Calculated properties

According to GW (G0W0@r²SCAN), Al(In) in scandium indium gallium nitride Sc3InGaN5 (Imm2, No. 44) (1 out of 5) has a calculated widest gap near the Fermi level of 2.051 eV and a calculated gap between filled and empty levels of 2.051 eV. According to PET-OMAD-S (machine-learned potential), Mg6S5Te (C222, No. 21) has a volume of 24 Å³ per atom. According to LDA, the (010) surface of Ga3AlAs2Sb2 (Cm, No. 8) (10.5 Å slab) has an electron affinity of 4.4 eV. At the mTASK level, CaSO4 (I41/a) shows a calculated widest gap near the Fermi level of 8.435 eV and a calculated gap between filled and empty levels of 8.435 eV. At the HSE12s level, the (110) surface of intermetallic CaY4Rh5 (P4/mmm, No. 123) (7.2 Å slab) shows a work function of 3.6 eV. According to HSE06, Zn substituting for Fe in Zr3Fe (P4/mmm) (1 in 8) (remark: doubtful: it includes the strain energy of another functional's geometry) has a substitution energy of -1.0 eV. At the r²SCAN level, the (10-10) surface of intermetallic YAuIn (P-62m, No. 189) (6.6 Å slab) shows a surface energy of 1.4 J/m². At the r²SCAN level, the (10-10) surface of scandium rhodium arsenide ScRhAs (P-62m, No. 189) (11.4 Å slab) shows a surface energy of 1.6 J/m². According to PBEsol, the zinc tantalum niobium fluoride Zn3Ta2NbF18 (Immm, No. 71) (remark: doubtful: the cell and its end members may not have kept one structure) has an energy of mixing from ZnNbF6 and ZnTaF6 in the Fm-3m structure of -6.446 meV/atom. According to LDA, Mo(Pd) in palladium nickel germanide PdNiGe (P4/nmm, No. 129) (with 25% molybdenum) has a density of states within about 0.4 eV of the Fermi level of 0.636 states/eV per atom. At the r²SCAN level, Li(Mg) (site 1 of 3) in intermetallic Mg3Zr2Ga3 (Pmmm, No. 47) (1 out of 12) shows a lattice constant a of 4.013 Å, a lattice constant b of 4.226 Å, a lattice constant c of 8.733 Å, a mean distance from the doped site to its 12 nearest neighbours of 2.963 Å and a change in volume per atom of -0.519 %. At the r²SCAN+SOC level, the (11-20) surface of dihafnium sulfide (P63/mmc, No. 194) (10.0 Å slab) shows a work function of 3.4 eV. At the PBEsol level, the cerium aluminum germanide CeAl2Ge2 (P-3m1, No. 164) shows a magnetic moment of 0.2 μB per atom. At the MVS level, the (100) surface of magnesium nickel silicide MgNiSi (P4/nmm, No. 129) (9.6 Å slab) shows a calculated band gap of 0.0 eV. According to r²SCAN, a neutral Ca vacancy in Ra2CaPtO6 (Fm-3m) (40-atom cell, from the pure elements) has a formation energy of 8.4 eV. At the MACE-MPA-0 (machine-learned potential) level, the (100) surface of yttrium nickel phosphide YNiP2 (I-4m2, No. 119) (5.7 Å slab) shows a surface energy of 1.6 J/m². According to LDA, Al(Ru) in tetragonal perovskite monostrontium ruthenate (I4/mcm, No. 140) (with 25% aluminum) has a density of states within about 0.4 eV of the Fermi level of 0.519 states/eV per atom, a spin polarisation near the Fermi level of -1.59 %, a net spin moment of the cell of 4.502 μB and a largest spin moment on one atom of 0.978 μB. At the r²SCAN+D4 level, V(N)[0] (site 3 of 6) in In7N6As (P1, No. 1) (28 atoms/cell) shows a density of states within about 0.4 eV of the Fermi level of 0.141 states/eV per atom. According to HSE06, Br(Se) (next to 2 Cu and 2 Rh) in copper rhodium selenide Cu2RhSe4 (P2/m, No. 10) (1 out of 16) has a density of states within about 0.4 eV of the Fermi level of 0.299 states/eV per atom. At the r²SCAN+rVV10 level, Zn(Cu) (8-fold site) in intermetallic Sr5Cu3 (Fmmm, No. 69) (1 out of 12) shows a density of states within about 0.4 eV of the Fermi level of 0.683 states/eV per atom. According to r²SCAN, S(B) (site 4 of 4) in titanium niobium boride TiNb3B4 (Pmm2, No. 25) (1 out of 16) has a substitution energy of 0.6 eV. At the HSE06+D3(BJ) level, V(As)[0] (next to 3 Mo) in WMoAs2Br2 (P3m1, No. 156) (24 atoms/cell) (remark: doubtful: the moment doesn't fit the electron count, so bands are partly filled on this k-mesh) shows a calculated gap between filled and empty levels of 0.000 eV, a net spin moment of the cell of 1.5 μB and a largest spin moment on one atom of 0.569 μB. At the r²SCAN level, the (110) surface of Ca3Al2Ge4 (C2/m) (3.8 Å film) shows a surface energy of 0.9 J/m². According to r²SCAN, Ta3Nb4 (I4/mmm) has a density of states within about 0.2 eV of the Fermi level of 1.373 states/eV per atom. At the BLYP level, intermetallic ScAu5 (C2/m, No. 12) (remark: doubtful: it includes the strain energy of another functional's geometry) shows a formation energy of -0.3 eV per atom. According to r²SCAN+rVV10, Ba2SrFeSn2O9 (P3m1, No. 156) has a density of states within about 0.4 eV of the Fermi level of 0.096 states/eV per atom, a spin polarisation near the Fermi level of 95.91 % and a largest spin moment on one atom of 3.443 μB. According to HSE06, La substituting for Ca in CaSi2 (I41/amd) (1 in 10) (remark: doubtful: it includes the strain energy of another functional's geometry) has a substitution energy of -1.3 eV. According to r²SCAN, the scandium gallium aluminum phosphide Sc3Ga2Al3P8 (Cmm2, No. 35) has a calculated widest gap near the Fermi level of 1.152 eV and a calculated gap between filled and empty levels of 1.152 eV. At the HSE06 level, the (100) surface of LaMn2SiN (Cmcm) (5.7 Å film) (remark: not the ground state; doubtful) shows a work function of 3.3 eV. According to r²SCAN, SrAg6Zn6 (C2/m) has a density of states within about 0.4 eV of the Fermi level of 0.311 states/eV per atom. According to r²SCAN+D3(BJ), a two-dimensional structure of AgHS (Aem2, No. 39) (4 ML) has an ionization energy of 5.4 eV. At the AM05 level, the (101) surface of intermetallic NiAuIn4 (P4/mmm, No. 123) (3.7 Å slab) shows a density of states within about 0.2 eV of the Fermi level of 0.633 states/eV per atom.